At the optB88-vdW level, In3Al3As3N2Sb in Cm (remark: doubtful: it includes the strain energy of another functional's geometry) shows an excess enthalpy over a mechanical mixture of Cm In3Al3As5Sb and Cm In3Al3N5Sb of 110.9 meV per atom.